borosilicate glass with four B to 15 Si (modelled as Si30B8O72), reaction Si-O + H2O → Si-OH + H-O of one molecule with one Si-O bond, at one 1.62 Å bond picked as typical, with the attacked Si bonded to 4 O, and the leaving O to 2 Si at an angle of 136° to the bond / r2SCAN+rVV10 (remark: not checked against measurements; the glass is a bond-switching model) / energy of the molecule beside the bond before it reacts (relative to the free gas and the empty glass) -0.09 eV